First-principles data

ZnAsI (Cmcm, #63) | r2SCAN+D3(BJ) | volume: 29.2 Å³ per atom
B₂NP (I4̄2d, #122) | DFT-r2SCAN (remark: doubtful) | lattice thermal conductivity across the c axis at 300 K: 179.0 W/(m K)
Ta₂Sn₂S₇Se (P3m1, #156) | HSE06+D3(BJ) | elastic constant C33: 54.78 GPa | elastic constant C44: 18.22 GPa | Poisson's ratio (Hill average): 0.233
Pb2MnO2Cl2 (I4/mmm) | DFT-HSE06 | net moment: 0.71 μB per atom
TaVAu6 (Cmmm) | BEEF-vdW | net moment: 0.28 μB per atom
ZrSn₂S₃Se₃ (P3m1, #156) | r2SCAN+rVV10 | hole mass (harmonic mean over directions): 0.355 m_e
calcium magnesium oxide (CaMgO₂) (P4/nmm, #129) | GW (G₀W₀@r2SCAN) | calculated smallest direct gap: 5.278 eV
LuBiO₂S (P3m1, #156) | DFT-r2SCAN | calculated smallest direct gap: 3.127 eV